First-principles data

CSe2 (P42/mnm), started as P41212 by HISS+SOC => calculated energy gap 2.72 eV